Relaxed structures from a DFT study of the aqueous equilibrium [Bi(C2H5NO2)(OH)(H2O)3]²⁺ + C2H4NO2⁻ ⇌ [Bi(C2H4NO2)2(H2O)4]⁺; ligand, in any protonation state: glycinate

They can include metastable forms and fragments. Learned potentials proposed many of the starting structures.

A dissolved species (1 Bi, 4 C, 14 H, 2 N and 7 O atoms, charge +1, singlet), relaxed in B3LYP-D4 in a continuum of water:
28
pbc="F F F"
Bi 0.338 0.139 0.838
N 0.578 2.235 -0.513
C 0.933 1.913 -1.897
C 1.724 0.61 -2.006
O 1.664 -0.21 -1.01
O 2.361 0.373 -3.04
H -0.288 2.776 -0.464
H 1.309 2.797 -0.067
H 0.011 1.767 -2.48
H 1.509 2.716 -2.38
N -0.164 -2.138 0.107
C -1.033 -2.125 -1.074
C -1.886 -0.86 -1.163
O -1.513 0.165 -0.468
O -2.868 -0.842 -1.911
H 0.709 -2.635 -0.08
H -0.619 -2.605 0.895
H -1.698 -3 -1.104
H -0.411 -2.144 -1.981
O -1.511 -0.86 2.565
O 2.364 -1.369 1.742
O -1.423 1.928 2.006
H -1.109 -1.236 3.365
H -1.846 0.013 2.837
H 2.849 -0.91 2.448
H 3.02 -1.505 1.039
H -2.016 2.333 1.354
H -0.984 2.676 2.443

A dissolved species (1 Bi, 4 C, 16 H, 2 N and 8 O atoms, charge +1, singlet), relaxed in B3LYP-D4 in a continuum of water:
31
pbc="F F F"
Bi 0.621 -0.443 0.886
N -2.397 -0.58 -2.039
C -3.187 -0.119 -0.87
C -2.656 -0.717 0.431
O -1.623 -1.455 0.346
O -3.238 -0.409 1.492
H -2.68 -0.084 -2.893
H -2.529 -1.586 -2.208
H -4.242 -0.387 -1.016
H -3.108 0.975 -0.813
N 2.446 0.864 -0.087
C 2.09 1.46 -1.381
C 0.989 0.693 -2.11
O 0.305 -0.161 -1.422
O 0.771 0.937 -3.302
H 3.229 0.212 -0.187
H 2.74 1.583 0.579
H 2.961 1.542 -2.047
H 1.701 2.476 -1.215
O -0.974 -0.662 3.155
O -0.245 1.524 1.022
O 2.078 0.203 2.969
O 2.459 -2.234 -0.308
H -1.369 -0.424 -1.888
H -1.866 -0.584 2.74
H -0.898 0.105 3.742
H -0.98 1.506 1.655
H 2.015 1.155 3.152
H 3.026 0.036 2.84
H 2.325 -3.134 0.028
H 2.238 -2.292 -1.252

A dissolved species (1 Bi, 4 C, 12 H, 2 N and 6 O atoms, charge +1, singlet), relaxed in B3LYP-D4 in a continuum of water:
25
pbc="F F F"
Bi -0.616 -0.748 0.661
N -0.681 1.377 2.004
C -0.508 2.524 1.109
C -1.029 2.249 -0.3
O -1.2 1.013 -0.649
O -1.243 3.194 -1.065
H -1.589 1.411 2.476
H 0.036 1.36 2.733
H -0.998 3.431 1.492
H 0.566 2.743 1.007
N 0.406 -1.264 -1.47
C 1.577 -0.412 -1.712
C 2.229 0.071 -0.417
O 1.523 0.007 0.666
O 3.374 0.53 -0.449
H -0.291 -1.158 -2.211
H 0.668 -2.253 -1.441
H 2.335 -0.927 -2.318
H 1.26 0.489 -2.259
O -2.577 -1.666 -0.841
O 0.845 -2.923 1.215
H 1.724 -2.675 1.546
H -2.934 -0.958 -1.402
H 0.452 -3.457 1.924
H -3.327 -1.958 -0.298

A dissolved species (1 Bi, 4 C, 14 H, 2 N and 7 O atoms, charge +1, singlet), relaxed in B3LYP-D4 in a continuum of water:
28
pbc="F F F"
Bi 0.111 -1.148 -0.414
N 0.589 2.913 -0.439
C -0.26 2.995 -1.653
C -0.323 1.644 -2.368
O -1.298 1.44 -3.126
O 0.6 0.811 -2.119
H 1.572 2.731 -0.678
H 0.254 2.117 0.168
H -1.268 3.302 -1.347
H 0.15 3.757 -2.332
N 1.011 -1.999 1.712
C 0.145 -3.036 2.288
C -1.313 -2.912 1.842
O -2.186 -3.52 2.473
O -1.559 -2.202 0.792
H 1.965 -2.344 1.58
H 1.074 -1.187 2.333
H 0.491 -4.023 1.943
H 0.18 -3.036 3.387
O -0.43 0.632 0.648
O -2.033 -0.931 -1.841
O 2.511 -0.17 -0.278
H 0.555 3.788 0.098
H -0.907 0.433 1.47
H -2.816 -0.745 -1.297
H -1.924 -0.143 -2.425
H 2.409 0.52 -0.96
H 2.699 0.312 0.544

A dissolved species with 12 outer waters (1 Bi, 4 C, 38 H, 2 N and 19 O atoms, charge +1, singlet), relaxed in B3LYP-D4 in a continuum of water:
64
pbc="F F F"
Bi -0.058 0.367 0.279
N 0.527 2.307 -1.2
C 0.997 1.883 -2.521
C 1.674 0.519 -2.462
O 1.413 -0.233 -1.47
O 2.438 0.171 -3.393
H -0.279 2.929 -1.274
H 1.26 2.812 -0.696
H 0.134 1.775 -3.196
H 1.688 2.608 -2.976
N -1.168 -1.492 -0.926
C -2.001 -0.985 -2.017
C -2.659 0.338 -1.631
O -2.061 1.059 -0.761
O -3.729 0.677 -2.176
H -0.468 -2.172 -1.244
H -1.744 -1.965 -0.225
H -2.778 -1.7 -2.323
H -1.363 -0.783 -2.892
O -1.813 -0.739 1.937
O 1.477 -1.688 1.066
O -0.728 2.525 1.707
H -1.605 -0.246 2.761
H -2.757 -0.524 1.749
H 1.366 -2.395 0.385
H 2.392 -1.343 0.92
H -1.676 2.837 1.647
H -0.171 3.306 1.567
O -4.96 1.971 -0.097
H -5.865 2.257 -0.296
H -4.583 1.628 -0.946
O 1.141 -3.4 -1.067
H 1.174 -4.367 -1.02
H 1.651 -3.153 -1.876
O 2.178 1.505 1.31
H 2.894 0.85 1.118
H 2.071 1.481 2.274
O -3.697 1.443 3.902
H -4.029 0.802 3.237
H -2.77 1.177 4.06
O -3.3 3.25 1.785
H -3.861 2.864 1.076
H -3.502 2.707 2.582
O 4.875 -0.412 -1.856
H 5.063 -1.356 -2.07
H 4.124 -0.184 -2.439
O -0.84 0.925 3.986
H -0.664 1.577 3.272
H -0.066 0.312 3.974
O 2.528 -2.602 -3.33
H 2.501 -1.614 -3.4
H 2.193 -2.937 -4.176
O 5.117 -3.094 -2.547
H 4.182 -3.048 -2.86
H 5.095 -3.678 -1.774
O -4.47 -0.078 1.667
H -5.134 -0.779 1.602
H -4.736 0.615 1.014
O 3.922 -0.488 0.672
H 4.676 -0.685 1.247
H 4.284 -0.455 -0.257
O 1.178 -0.946 3.767
H 2.076 -0.658 3.99
H 1.245 -1.281 2.846

A dissolved species with 12 outer waters (1 Bi, 4 C, 40 H, 2 N and 20 O atoms, charge +1, singlet), relaxed in B3LYP-D4 in a continuum of water:
67
pbc="F F F"
Bi 0.37 0.39 0.509
N -2.705 -0.591 -2.367
C -3.545 -0.005 -1.3
C -2.941 -0.217 0.086
O -1.842 -0.858 0.151
O -3.524 0.292 1.065
H -2.908 -0.151 -3.285
H -2.818 -1.625 -2.448
H -4.554 -0.437 -1.344
H -3.628 1.077 -1.473
N 2.002 1.69 -0.761
C 1.538 2.054 -2.105
C 0.505 1.077 -2.651
O -0.059 0.281 -1.826
O 0.234 1.11 -3.87
H 2.849 1.118 -0.809
H 2.24 2.522 -0.216
H 2.37 2.125 -2.82
H 1.047 3.038 -2.066
O -1.234 0.314 2.741
O -0.612 2.343 0.434
O 2.278 1.052 2.081
O 2.053 -1.626 -0.273
H -1.699 -0.39 -2.183
H -2.129 0.37 2.339
H -1.102 1.092 3.335
H -1.527 2.246 0.744
H 2.077 0.776 3.02
H 3.051 0.509 1.772
H 1.737 -2.302 0.376
H 1.766 -1.974 -1.154
O 3.043 3.686 2.152
H 3.443 3.918 1.3
H 2.85 2.719 2.091
O -0.395 2.362 4.327
H -0.908 2.817 5.011
H -0.136 3.057 3.657
O 0.916 -3.366 1.523
H 0.619 -2.852 2.317
H 1.395 -4.135 1.867
O -2.465 1.011 -4.734
H -2.858 1.895 -4.687
H -1.529 1.132 -4.46
O 0.093 -1.839 3.641
H -0.525 -1.134 3.313
H -0.411 -2.345 4.295
O -0.993 -3.342 -0.519
H -1.336 -2.44 -0.317
H -0.371 -3.53 0.218
O 4.199 -0.389 0.846
H 3.537 -0.934 0.356
H 4.742 -1.022 1.34
O 0.28 4.049 2.344
H 1.261 4.047 2.269
H -0.023 3.451 1.608
O -0.135 -1.56 -4.659
H -0.078 -0.606 -4.431
H -1.085 -1.747 -4.701
O 0.959 -2.876 -2.451
H 0.57 -2.399 -3.22
H 0.198 -3.074 -1.858
O -2.909 -3.449 -2.531
H -2.22 -3.656 -1.865
H -2.561 -3.795 -3.367
O 1.576 0.4 4.581
H 0.87 1.084 4.637
H 1.099 -0.439 4.404

A dissolved species with 12 outer waters (1 Bi, 4 C, 42 H, 2 N and 21 O atoms, charge +1, singlet), relaxed in B3LYP-D4 in a continuum of water:
70
pbc="F F F"
Bi -0.144 -0.003 0.794
N -4.528 0.102 -1.594
C -4.816 0.566 -0.215
C -3.563 0.544 0.659
O -2.626 -0.207 0.272
O -3.564 1.244 1.701
H -4.013 0.828 -2.155
H -5.396 -0.116 -2.097
H -5.562 -0.104 0.236
H -5.238 1.578 -0.259
N 1.693 1.024 -0.45
C 1.208 1.744 -1.629
C 0.006 1.055 -2.257
O -0.547 0.119 -1.595
O -0.408 1.448 -3.371
H 2.302 0.251 -0.765
H 2.262 1.647 0.132
H 1.991 1.852 -2.395
H 0.888 2.757 -1.342
O -1.711 -0.314 3.027
O -0.752 2.105 0.874
O 1.342 0.775 2.75
O 2.041 -1.782 1.309
H -3.924 -0.742 -1.613
H -2.385 0.375 2.823
H -1.252 -0.097 3.858
H -1.645 2.139 1.259
H 1.247 1.756 2.822
H 1.014 0.375 3.597
H 2.143 -2.354 0.515
H 2.859 -1.252 1.404
O -0.751 -2.728 -0.179
H -1.162 -2.933 0.697
H -1.468 -2.566 -0.828
O 3.882 0.255 2.008
H 3.005 0.45 2.426
H 4.481 0.053 2.742
O 1.029 3.413 2.28
H 0.644 4.085 2.861
H 0.277 3.034 1.727
O 2.896 -0.411 -4.57
H 2.417 -1.108 -5.042
H 2.427 0.426 -4.813
O 1.598 1.952 -5.162
H 0.823 1.871 -4.555
H 1.222 1.964 -6.055
O 3.212 -1.043 -1.871
H 3.053 -0.83 -2.818
H 2.688 -1.85 -1.686
O 0.95 -2.876 3.518
H 1.438 -2.534 2.723
H 1.488 -3.598 3.875
O -2.393 -1.79 -2.245
H -1.744 -1.048 -2.185
H -2.296 -2.156 -3.137
O 3.564 3.003 1.135
H 3.833 2.136 1.498
H 2.728 3.222 1.599
O 1.739 -3.255 -0.987
H 0.777 -3.186 -0.754
H 1.94 -4.199 -1.064
O -3.132 1.972 -3.137
H -3.521 2.077 -4.018
H -2.19 1.727 -3.297
O -1.609 -3.041 2.411
H -0.726 -3.154 2.827
H -1.824 -2.107 2.625
O 0.374 -0.576 4.878
H 0.616 -1.471 4.531
H 0.793 -0.497 5.747
